## isolated H atom on unsupported graphene with a DV defect
r2SCAN+rVV10 results
remark: barely checked against measurements; bonds of the sheet break open
E_ads(½ H2) at the deepest site: -0.38 eV
energy of the deepest site relative to adsorption on the pristine sheet: -1.86 eV